crystal	symmetry	system	theory	remark	A_iso(¹¹⁵In) [MHz]	anisotropic ¹¹⁵In hyperfine interaction constant b (A∥ = a + 2b) [MHz]
c-indium(III) oxide	-	Hf-Mg pair (Hf_In–Mg_In), charge +1, spin 1/2, on the In site with 6 O at a mean 2.18 Å and the In site with 6 O at a mean 2.19 Å, about C1 symmetry, nucleus: In with 6 O at 2.13 to 2.19 Å, 2.19 Å from the atom with the most spin	HSE06	the isotropic part lacks core polarization	-160	-4.02
zinc-blende indium(III) phosphide	F-43m, No. 216	Mg-P pair (Mg_In–P_In), charge 0, spin 1/2, about C1 symmetry, nucleus: In with 4 P at 2.54 to 2.61 Å, 6.46 Å from the atom with the most spin	HSE06	the isotropic part lacks core polarization	135	6.80